{"formula": "triclinic NbSe2IBr", "sg": "No. 2", "case": "iodine-site tellurium, 1 in 6", "xc": "r²SCANh", "remark": "doubtful", "calculated widest gap near the Fermi level [eV]": 0.946}
{"formula": "ZnAlNO", "sg": "Pca21", "case": "As substituting for N, 1 in 8", "xc": "r2SCAN", "substitution energy [eV]": 3.89}